Computed values

compound & space group & system & theory & remark & result \\
\hline
tetragonal hafnium orthosilicate & I4$_{1}$/amd, no. 141 & defect pair of a Ti substitutional on Hf and a Si monovacancy, charge -1, spin 1/2, about C2v symmetry, nucleus: Si with 4 O at 1.62 to 1.64 Å, 4.28 Å from the atom with the most spin, mean of 2 alike & DD-PBE0 on HSE06 geometries & the isotropic part lacks core polarization & isotropic ²⁹Si hyperfine coupling a 0.63 MHz; axial ²⁹Si hyperfine coupling b (A∥ = a + 2b) -0.13 MHz \\
H-terminated Si$_{0.5}$Ge$_{0.5}$(100)-(2×1) (one H per dimer atom) & - & surface Si atom (bonded to 2 Ge, and to N of the adsorbate; level with the adsorbate-free surface's top heavy atom) beside intact adsorbed NH, surface concentration Γ = 0.82 nm⁻² & PBEsol ΔSCF on r2SCAN+rVV10 geometries & one random arrangement of the alloy; at best metastable, as a reacted form is lower; a bond of the surface opens & core-level Si 2p3/2 binding energy (from the vacuum level of the adsorbate-free surface, calibrated to one measured line) 104.41 eV; core-level Si 2p3/2 binding-energy shift (relative to the substrate's own line) 0.33 eV \\